Simulation summary

Sc4IrAg3 in R-3m, V_Ag⁰ defect (next to 3 Ag, 3 Ir and 8 Sc), 32-atom host supercell / LAK / density of states within about 0.4 eV of the Fermi level 0.691 states/eV per atom
Cu7Al in R-3m / PET-OMat-S (machine-learned potential) / volume 12.2 Å³/atom